DFT-LDA gives Cu2InBS4 (space group I-4) (remark: doubtful: it includes the strain energy of another functional's geometry) an energy relative to the composition-weighted average of CuInS2 and CuBS2 in their I-42d forms of 29.21 meV/atom.